First-principles data

the transition state of the gas-phase oxidative addition Rh(acac)(cod) + CH3OH → RhH(CH3O)(acac)(cod) (singlet path; acac: acetylacetonate, cod: 1,5-cyclooctadiene) was studied in ωB97X-D3(BJ), where its bond-breaking O···H distance equals 1.49 Å, its Mayer bond index of the breaking O···H bond equals 0.29, its forming Rh–O bond length equals 2.07 Å, its Mayer bond order (MBO) of the Rh–O bond being formed equals 0.49, its forming Rh–H bond length equals 1.56 Å and its Mayer bond order (MBO) of the Rh–H bond being formed equals 0.62.